Computed values

titanium aluminide (TiAl) (space group C2/m) by PBE -> cell volume per atom 16 A^3/atom
bismuth chromite (BiCrO3) (space group P4mm) by LDA (remark: not the ground state; doubtful) -> electronic density of states near the Fermi level (within about 0.2 eV) 0.105 states/eV per atom, DOS spin polarization near E_F 81.38 %
BaZrTe3 (space group P63/mmc) by PBE -> cell volume per atom 35 A^3/atom
AlBN2 (space group R3m), -1% biaxial strain in the (0001) plane by PBEsol -> conduction-band effective mass 0.42 m_e
Cu2InAlO5 (space group P63/mmc) by r2SCAN -> net magnetization 0.2 μB per atom
Sc2GeSb2S7 (space group P-3m1) by rev-vdW-DF2 -> hole effective mass (harmonic mean over directions) 0.736 m_e
barium aluminum tantalate (Ba2AlTaO6) (space group P4/mmm) by PBE -> shear modulus (VRH average) 104.7 GPa, Hill-averaged Young's modulus 256.6 GPa, elastic stiffness constant C11 308.9 GPa, elastic stiffness constant C12 99.82 GPa, elastic stiffness constant C13 99.27 GPa
ordered Ge2.5Si0.5N4 (space group Pm), uniaxial [001] strain of -1% by HSE06@PBE -> calculated E_gap 3.8 eV